First-principles data

Calculations on a top Ga atom (originally bonded to 3 N and 2 Cl) carrying 2 NH2 (the surface has 2 Cl fewer) on GaN(0001) at θ(Cl) = 0.75 ML with respect to top-layer Ga (1.05 nm² surface cell) with r2SCAN+rVV10 (remark: a state may be metastable; the polar slab has an unscreened field) yield a QTAIM charge of the Ga atom of 1.73 e, an overall QTAIM (Bader) charge of the ligands of -1.00 e, a Δz(Ga), outward positive of 0.19 angstrom, a minimum bond length of the Ga atom to the surface of 1.98 angstrom and a CN of Ga to the surface (remaining bonds, excluding ligands) of 3.
With DFT (r2SCAN), we obtain for the point defect Ga_Al in InAlP₂ (P4̄m2) a gallium Bader net charge at a total defect charge of 0 of 0.94 e.